compound & space group & theory & D(E$_{F}$) with spin-orbit interaction [per eV per atom] \\
\hline
PdPtCuZn & F$\bar{4}$3m & r2SCAN meta-GGA & 0.17 \\